r²SCAN run on Co15La2Br2 (P-3) finished: volume = 17 Å³ per atom
r²SCAN run on MnCo2Se3 (I-4m2) finished: volume = 22 Å³ per atom
r2SCAN+rVV10 run on MnScAsO (P4/nmm) finished: volume = 19 Å³ per atom
r²SCAN run on Heusler TiMnCo2 (Fm-3m) finished: volume = 12 Å³ per atom